Computed values

DFT (r2SCAN) run on Mg2ZrIr3 [Cmmm], (010) surface, 20.1 Å film finished: surface energy = 2.30 J/m2
DFT (r2SCAN) run on copper niobate [P-1], (100) facet, 7.3 Å thick film (remark: not the ground state) finished: largest spin moment on one atom = 0.680 μB
DFT-PBEsol run on TaMoFe4, (10-10) slab, around 8 angstroms thick, outermost iron swapped out for ruthenium finished: density of states within about 0.2 eV of the Fermi level = 1.400 states/eV per atom, spin polarisation near the Fermi level = -5.21 %, largest spin moment on one atom = 1.631 μB
DFT (r2SCAN) run on ZrNbSb [Pnma], (100) facet, 14.7 Å thick film finished: surface energy = 2.20 J/m2
BLYP+D3(BJ) run on ordered GaSe0.375S0.625 [Cm] (remark: doubtful: it includes the strain energy of another functional's geometry) finished: formation energy = -0.74 eV/atom
hybrid DFT (HSE06) run on Ca2Au2Cu [Immm], (100) facet, 8.4 Å thick film finished: calculated band gap = 0.00 eV
DFT (r2SCAN) run on La5Ga2 [C2/c] finished: density of states within about 0.4 eV of the Fermi level = 1.081 states/eV per atom
vdW-DF-cx run on magnesium orthosilicate [P-3m1], Na incorporated on the Mg sublattice (Na_Mg) (site 1 of 2), 1-in-12 replacement finished: calculated widest gap near the Fermi level = 4.847 eV, calculated gap between filled and empty levels = 0.000 eV [experimental value: undoped Mg2SiO4 (forsterite, Pnma): band gap = 7.8 eV]